Simulation summary

compound  space group  method  remark  WAs–TaAs mixing energy (Cmcm endmembers as reference) [meV/atom]
As6Ta5W  Amm2  HSE06  doubtful: it includes the strain energy of another functional's geometry  -7.482